When a hydrogen interstitial (H_i) in monoclinic gallium orthoniobate (C2/m, no. 12) (defect formation energy minimized over growth conditions) is calculated with r2SCAN with HSE06 band edges (remark: further charges may be stable), the defect formation energy E^f for a mid-gap Fermi level is 0.10 eV.

When O vacancy in BiTa3O9 (P21/m) (site 2e at 0.09 0.25 0.98, in the growth that favours it most) is calculated with r2SCAN with HSE06 band edges (remark: further charges may be stable; By its imaginary polar vibration the perfect crystal would distort at 0 K, and these numbers are for the undistorted form), the defect formation energy E^f for a mid-gap Fermi level is -0.16 eV.

When fluorine replacing oxygen (F_O) in orthorhombic RbAlSiO4 (Pna21, no. 33) (Wyck. 4a, frac. coords. 0.01 0.41 0.52, most defect-favoring growth limit) is calculated with r2SCAN with HSE06 band edges, the defect formation energy E^f for a mid-gap Fermi level is 0.28 eV.

When chlorine replacing oxygen (Cl_O) in rhombohedral ordered Ga1.5Al0.5O3 (R-3, no. 148) (18f (0.01, 0.7, 0.12), growth conditions giving the lowest defect formation energy) is calculated with r2SCAN with HSE06 band edges, the defect formation energy E^f for a mid-gap Fermi level is 2.12 eV.

We ran r2SCAN with HSE06 band edges on a missing oxygen atom (v_O) in orthorhombic Ca3MgO4 (Cmmm, no. 65) (4h site at (0.26, 0, 0.5), under the most favorable growth conditions for the defect) (remark: further charges may be stable) and found that its defect formation energy E^f for a mid-gap Fermi level is 0.00 eV.

We ran r2SCAN+rVV10 with HSE06 band edges on nitrogen replacing selenium (N_Se) in triclinic In3AsSe6 (P-1, no. 2) (Wyckoff 2i, x = 0.29, y = 0.34, z = 0.86, growth conditions giving the defect its lowest formation energy) (remark: further charges may be stable) and found that its defect formation energy E^f for a mid-gap Fermi level is 2.82 eV.

We ran r2SCAN with HSE06 band edges on zinc replacing gallium (Zn_Ga) in zinc-blende gallium monoarsenide (F-43m, no. 216) (defect formation energy minimized over growth conditions) and found that its defect formation energy E^f for a mid-gap Fermi level is -0.15 eV.

We ran r2SCAN with HSE06 band edges on antimony replacing tin (Sb_Sn) in stannite copper cadmium tin selenide (defect formation energy minimized over growth conditions) and found that its defect formation energy E^f for a mid-gap Fermi level is 0.55 eV.

We ran r2SCAN with HSE06 band edges on germanium replacing silicon (Ge_Si) in C40 moly disilicide (defect formation energy minimized over growth conditions) and found that its defect formation energy E^f for a mid-gap Fermi level is 0.39 eV.

When tin replacing bismuth (Sn_Bi) in monoclinic Ag3BiCd2O6 (C2/m, no. 12) (chemical potentials set by the host's decomposition products) is calculated with r2SCAN with HSE06 band edges, the defect formation energy E^f for a mid-gap Fermi level is 1.20 eV.

When tungsten replacing tantalum (W_Ta) in triclinic TaI2Cl3 (P-1, no. 2) (chemical potentials set by the host's decomposition products) is calculated with r2SCAN+rVV10 with HSE06 band edges, the defect formation energy E^f for a mid-gap Fermi level is 1.50 eV.

We ran r2SCAN with HSE06 band edges on silicon replacing aluminum (Si_Al) in monoclinic aluminum orthotantalate (C2/m, no. 12) (defect formation energy minimized over growth conditions) (remark: further charges may be stable) and found that its defect formation energy E^f for a mid-gap Fermi level is -0.27 eV.